Q: What does optB88-vdW//r2SCAN+rVV10 give for the reaction O-H* + MoF6 → O-MoF5* + HF at a full inhibitor layer of butylphosphonic acid (bound by BuPO3H2 + OH* → PC4H10O3* + H2O; 3.4 per nm²), less one molecule per cell, on amorphous SiO2 with 4.1 OH/nm² (slab cell with a surface area of 1.45 nm²) (remark: not checked against measurements; an unconfirmed saddle; one patch of a glass that a learned potential made; the slab has a lower form)?
A: The ΔE_TS (vs. separated reactants) is 0.28 eV and the ΔE‡ (from the adsorbed state) is 1.38 eV.